DFT results

According to rev-vdW-DF2, iron(III) niobate [F222] (remark: doubtful: it includes the strain energy of another functional's geometry) has an E_f of -2.11 eV/atom.
At the WC level, Ti3NbC3N [Amm2] (remark: doubtful: it includes the strain energy of another functional's geometry) shows an E_f of -1.22 eV/atom.
According to r2SCAN-L, TiAuGa [F-43m] has an E_f of -0.36 eV/atom.
According to SevenNet-l3i5 (machine-learned potential), SrScInO4 [Cmc21] has an E_f of -2.62 eV/atom.